Calculated properties

Compound	Symmetry	System	Theory	Remark	Result
monoclinic Sr2Ru3O8	#12	-	PBEsol	-	average DOS within approximately ±0.4 eV of the Fermi level 0.698 states/eV per atom; spin polarisation near the Fermi level -10.60 %; maximum spin magnetic moment on a single atom 0.649 μB
tetragonal ZrTiPt2Pd4	#123	-	optB88-vdW	doubtful: the average over energy may be far from the value at the Fermi level itself, and can even change the other way	average DOS within approximately ±0.4 eV of the Fermi level 0.585 states/eV per atom
BaIr2GaSn	P4/nmm	-	HISS	-	average DOS within approximately ±0.4 eV of the Fermi level 0.340 states/eV per atom
TaNi2Au	Fmmm	-	LDA	-	average DOS within approximately ±0.4 eV of the Fermi level 0.804 states/eV per atom
tetragonal Ta2Mo3	#123	substitutional Nb on the Mo site (site 2 of 4), 8.33% Nb doping	HISS	-	average DOS within approximately ±0.4 eV of the Fermi level 0.575 states/eV per atom
Mg6CoSn2	P-62m	neutral Sn-on-Mg antisite (13-fold site), 27-atom cell	optB86b-vdW	-	average DOS within approximately ±0.4 eV of the Fermi level 0.417 states/eV per atom; spin polarisation near the Fermi level -3.05 %; maximum spin magnetic moment on a single atom 0.842 μB
monoclinic Cu2ZnSnSe3Te	#8	-	N12	-	average DOS within approximately ±0.4 eV of the Fermi level 0.157 states/eV per atom
rhombohedral Sc4RhZnGa2	#166	neutral Ga-on-Zn antisite defect, supercell size: 32 atoms	HSE06	-	average DOS within approximately ±0.4 eV of the Fermi level 0.372 states/eV per atom
9M-barium iridate	-	substitutional Cu on the Ir site (site 2 of 4), 1/6 substitution	PBEsol	-	average DOS within approximately ±0.4 eV of the Fermi level 0.572 states/eV per atom; spin polarisation near the Fermi level -1.44 %; total spin moment m_s of the cell 0.977 μB; maximum spin magnetic moment on a single atom 0.350 μB
monoclinic TaTi3P4	#5	-	SOGGA	-	average DOS within approximately ±0.4 eV of the Fermi level 0.817 states/eV per atom
Ba3RuCu2O9	P-3m1	neutral Ru-on-Cu antisite, 30-atom cell	r²SCAN+D3(BJ)-ATM	-	average DOS within approximately ±0.4 eV of the Fermi level 0.404 states/eV per atom; spin polarisation near the Fermi level 40.04 %; total spin moment m_s of the cell 9.008 μB; maximum spin magnetic moment on a single atom 1.532 μB
LiCu2Ag2Zn4	Immm	-	HSE03	-	average DOS within approximately ±0.4 eV of the Fermi level 0.234 states/eV per atom; formation energy referenced to the I4/mmm phases of LiAg4Zn4 and LiCu4Zn4 20.39 meV/atom
Sr6AuN	C2/m	neutral N vacancy, 32-atom cell	r2SCAN	-	average DOS within approximately ±0.4 eV of the Fermi level 0.769 states/eV per atom
rhombohedral Ti5C4O	#166	-	MS-PBEl	-	average DOS within approximately ±0.4 eV of the Fermi level 0.359 states/eV per atom
pyrochlore Y2V2O7	-	-	PBEsol	-	average DOS within approximately ±0.4 eV of the Fermi level 0.477 states/eV per atom; spin polarisation near the Fermi level 97.84 %; maximum spin magnetic moment on a single atom 0.870 μB
trigonal Ga3AlN3P	#156	neutral Al-on-Ga antisite defect (site 2 of 6), supercell size: 48 atoms	HSE06	-	average DOS within approximately ±0.4 eV of the Fermi level 0.030 states/eV per atom